First-principles data

splitting of chemisorbed Al(C$_2$H$_5$)F$_2$ into adsorbed Al(C$_2$H$_5$)F and a fluorine adatom on Al-terminated Al$_3$Ti(110) was studied in harmonic transition-state theory on rev-vdW-DF2 (remark: this method missed its lab check on barriers), where its log10 of the forward rate constant in s⁻¹ (200 °C) equals 7.0, its log10 of the forward rate constant in s⁻¹ (300 °C) equals 8.1, its log10 of the forward rate constant in s⁻¹ (400 °C) equals 8.9, its log10 of the backward rate constant in s⁻¹ (300 °C, per site at unit coverages) equals 11.7 and its log10 of the reaction probability per collision from the gas (300 °C) equals 0.0.

the reaction HCHO* → HCO* + H* on Si-terminated CoSi2(111) was studied in harmonic transition-state theory on optB88-vdW//rev-vdW-DF2 (remark: the same calculation in rev-vdW-DF2 missed its lab check on barriers), where its log10 of the forward rate constant in s⁻¹ (200 °C) equals 6.3, its log10 of the forward rate constant in s⁻¹ (300 °C) equals 7.5, its log10 of the forward rate constant in s⁻¹ (400 °C) equals 8.4, its log10 of the backward rate constant in s⁻¹ (300 °C, per site at unit coverages) equals 6.8 and its log10 of the reaction probability per collision from the gas (300 °C) equals -0.2.

COOH(a) → CO(a) + OH(a) on the molybdenum (111) surface was studied in harmonic transition-state theory on rev-vdW-DF2 (remark: this method missed its lab check on barriers), where its log10 of the forward rate constant in s⁻¹ (200 °C) equals 11.6, its log10 of the forward rate constant in s⁻¹ (300 °C) equals 11.9, its log10 of the forward rate constant in s⁻¹ (400 °C) equals 12.1 and its log10 of the backward rate constant in s⁻¹ (300 °C, per site at unit coverages) equals 1.9.

the reaction Rh(acac)(CO)2* → Rh(CH3C(O)CHC(CH2)O)(CO)2* + H* on Rh(111) precovered with 5.1 H per nm² (1.57 nm² cell, acac: acetylacetonate) was studied in harmonic transition-state theory on rev-vdW-DF2 (remark: this method missed its lab check on clean surfaces' barriers; may be too fast, as any rise to the separated fragments isn't counted), where its log10 of the forward rate constant in s⁻¹ (200 °C) equals 10.0, its log10 of the forward rate constant in s⁻¹ (300 °C) equals 10.4, its log10 of the forward rate constant in s⁻¹ (400 °C) equals 10.6 and its log10 of the reaction probability per collision from the gas (300 °C, if the layer doesn't block it) equals 0.0.

Within harmonic transition-state theory on rev-vdW-DF2, CCHC* dissociation into CHC* and C* on Ir(211) (remark: this method missed its lab check on barriers) is found to have a log10 of the forward rate constant in s⁻¹ (200 °C) of 0.7, a log10 of the forward rate constant in s⁻¹ (300 °C) of 2.9, a log10 of the forward rate constant in s⁻¹ (400 °C) of 4.5 and a log10 of the backward rate constant in s⁻¹ (300 °C, per site at unit coverages) of -1.5.

Within harmonic transition-state theory on rev-vdW-DF2, the elementary step CH$_3$C(C)C(C)CH$_3$* + * → CH$_3$C(C)C(C)CH$_2$* + H* on Ru(0001) (remark: this method missed its lab check on barriers) is found to have a log10 of the forward rate constant in s⁻¹ (200 °C) of 6.2, a log10 of the forward rate constant in s⁻¹ (300 °C) of 7.3, a log10 of the forward rate constant in s⁻¹ (400 °C) of 8.2 and a log10 of the backward rate constant in s⁻¹ (300 °C, per site at unit coverages) of 6.0.

the reaction CH3C(CH2)CH2* → tmm* + H* on Ru/Si-terminated CsCl-type RuSi(110) (tmm: trimethylenemethane) was studied in harmonic transition-state theory on RPBE//rev-vdW-DF2, where its log10 of the forward rate constant in s⁻¹ (200 °C) equals 0.7, its log10 of the forward rate constant in s⁻¹ (300 °C) equals 2.8, its log10 of the forward rate constant in s⁻¹ (400 °C) equals 4.2 and its log10 of the backward rate constant in s⁻¹ (300 °C, per site at unit coverages) equals 7.1.

WF$_6$_ads → WF$_5$_ads + F_ads on silicon-terminated tetragonal WSi$_2$(112) was studied in harmonic transition-state theory on r2SCAN+rVV10//rev-vdW-DF2 (remark: the same calculation in rev-vdW-DF2 missed its lab check on barriers; the saddle is mainly another motion than the bond's breaking), where its log10 of the forward rate constant in s⁻¹ (200 °C) equals 10.7, its log10 of the forward rate constant in s⁻¹ (300 °C) equals 10.9, its log10 of the forward rate constant in s⁻¹ (400 °C) equals 11.0, its log10 of the backward rate constant in s⁻¹ (300 °C, per site at unit coverages) equals 0.6 and its log10 of the reaction probability per collision from the gas (300 °C) equals 0.0.

Within harmonic transition-state theory on rev-vdW-DF2, the reaction AlH2(N(CH3)3)* → AlH2* + N(CH3)3* on Al/Ni-terminated NiAl(110) (remark: this method missed its lab check on barriers) is found to have a log10 of the forward rate constant in s⁻¹ (200 °C) of 6.6, a log10 of the forward rate constant in s⁻¹ (300 °C) of 7.8, a log10 of the forward rate constant in s⁻¹ (400 °C) of 8.7 and a log10 of the backward rate constant in s⁻¹ (300 °C, per site at unit coverages) of 8.6.

Within harmonic transition-state theory on rev-vdW-DF2, the reaction Al(C2H5)* → Al* + C2H5* on Al/Sc-terminated Al3Sc(111) precovered with 13.8 Al per nm² (1.16 nm² cell) (remark: this method missed its lab check on clean surfaces' barriers; the saddle has no imaginary mode on a rigid slab) is found to have a log10 of the forward rate constant in s⁻¹ (200 °C) of 4.4, a log10 of the forward rate constant in s⁻¹ (300 °C) of 5.8, a log10 of the forward rate constant in s⁻¹ (400 °C) of 6.7 and a log10 of the backward rate constant in s⁻¹ (300 °C, per site at unit coverages) of 8.7.

Within harmonic transition-state theory on RPBE//rev-vdW-DF2, splitting of chemisorbed CH$_3$C(O)CHC(CH$_2$)O into adsorbed CH$_3$CCHC(CH$_2$)O and an oxygen adatom on Si-terminated NiSi$_2$(111) is found to have a log10 of the forward rate constant in s⁻¹ (200 °C) of -1.2, a log10 of the forward rate constant in s⁻¹ (300 °C) of 1.1, a log10 of the forward rate constant in s⁻¹ (400 °C) of 2.7 and a log10 of the backward rate constant in s⁻¹ (300 °C, per site at unit coverages) of 1.6.

Within harmonic transition-state theory on RPBE//rev-vdW-DF2, the reaction Al(N(CH3)2)* + H* → Al* + HN(CH3)2* on Al-terminated θ-CuAl2(001) (remark: the saddle is only one stage's, and another may be higher; DFT didn't follow the whole path) is found to have a log10 of the forward rate constant in s⁻¹ (200 °C, per site at unit coverages) of 3.6, a log10 of the forward rate constant in s⁻¹ (300 °C, per site at unit coverages) of 5.4, a log10 of the forward rate constant in s⁻¹ (400 °C, per site at unit coverages) of 6.7 and a log10 of the backward rate constant in s⁻¹ (300 °C, per site at unit coverages) of 4.2.

Within harmonic transition-state theory on RPBE//rev-vdW-DF2, the reaction CNH2* → CNH* + H* on Si-terminated C49-TiSi2(021) (axes a < c < b) is found to have a log10 of the forward rate constant in s⁻¹ (200 °C) of 3.5, a log10 of the forward rate constant in s⁻¹ (300 °C) of 5.2, a log10 of the forward rate constant in s⁻¹ (400 °C) of 6.5 and a log10 of the backward rate constant in s⁻¹ (300 °C, per site at unit coverages) of 4.4.

splitting of chemisorbed CH$_3$CH(CH$_3$)CH$_3$ into adsorbed CH$_3$C(CH$_3$)CH$_3$ and a hydrogen adatom on Al-terminated RuAl(100) was studied in harmonic transition-state theory on optB88-vdW//rev-vdW-DF2 (remark: the same calculation in rev-vdW-DF2 missed its lab check on barriers), where its log10 of the forward rate constant in s⁻¹ (200 °C) equals -4.1, its log10 of the forward rate constant in s⁻¹ (300 °C) equals -1.4, its log10 of the forward rate constant in s⁻¹ (400 °C) equals 0.6, its log10 of the backward rate constant in s⁻¹ (300 °C, per site at unit coverages) equals -0.6 and its log10 of the reaction probability per collision from the gas (300 °C) equals -12.8.

the reaction Mo(CH3C(CH2)(CH3)N)* → Mo* + CH3C(CH2)(CH3)N* on Si-terminated tetragonal MoSi2(112) was studied in harmonic transition-state theory on optB88-vdW//rev-vdW-DF2 (remark: the same calculation in rev-vdW-DF2 missed its lab check on barriers; no saddle, and the path may rise further), where its log10 of the forward rate constant in s⁻¹ (200 °C) equals 3.0, its log10 of the forward rate constant in s⁻¹ (300 °C) equals 4.6 and its log10 of the forward rate constant in s⁻¹ (400 °C) equals 5.7.